* L21 YAu$_2$In(110), film 7.3 angstroms in thickness: DFT-r2SCAN γ$_{surf}$ 1.00 J m-2
* Sr$_2$IrNiO$_6$(100) (#87), film 10.9 angstroms in thickness: DFT-r2SCAN E$_{vac}$ − E$_{CBM}$ 4.89 eV
* Ba$_2$Hf$_2$ZrO$_8$ (#12): DFT-r2SCAN CBM effective mass 1.38 mₑ
* Y$_3$ZnGa$_2$ (#164): PET-MAD-S 1.6 (machine-learned potential) mean atomic volume 22.7 Å³ per atom
* LaYNi2Ge4 (Amm2), (110) surface, 4.4 Å film: r²SCAN+rVV10 density of states within about 0.2 eV of the Fermi energy 0.569 states/eV per atom
* CaScBi$_2$ (#166), tin-for-bismuth substitution (SnBi), sublattice concentration 1/14: DFT-PBEsol density of states within about 0.4 eV of the Fermi energy 0.418 states/eV per atom
* Sr$_2$Au$_3$Al$_6$ (#189): vdW-DF2 (remark: doubtful: it includes the strain energy of another functional's geometry) E$_{form}$ -0.57 eV per atom
* YHf$_2$N$_3$ (#71), neutral hafnium-on-yttrium antisite defect (HfY), 30-site supercell, all Δμ = 0 relative to the elemental phases: BEEF-vdW (remark: doubtful: it includes the strain energy of another functional's geometry) defect formation energy 0.17 eV